With DFT (PBEsol), we obtain for the point defect V$_{\mathrm{Fe}}$ (q = 0) in FePd$_{2}$Ni$_{5}$ [I4/mmm, no. 139] (32-atom cell, from the pure elements) a defect formation energy of 2.32 eV. Calculations on the point defect V$_{\mathrm{Sn}}$ (q = 0) (4-fold site) in Sr$_{2}$Rh$_{4}$ZnSn$_{3}$ [P$\bar{4}$m2, no. 115] (30-atom cell, from the pure elements) with MACE-MPA-0 (machine-learned potential) yield a defect formation energy of 2.30 eV. Calculations on the point defect Cu$_{\mathrm{i}}$ (q = 0) in kaliochalcite (KH$_{3}$Cu$_{2}$S$_{2}$O$_{10}$) (36-atom cell, from the pure elements) with DFT (r2SCAN) yield a defect formation energy of 1.63 eV. Calculations on the point defect Ge$_{\mathrm{Si}}$ (q = 0) in ordered LaNiGe$_{0.5}$Si$_{0.5}$ [P4mm, no. 99] (24-atom cell, from the pure elements) with DFT (r2SCAN) yield a defect formation energy of 0.00 eV.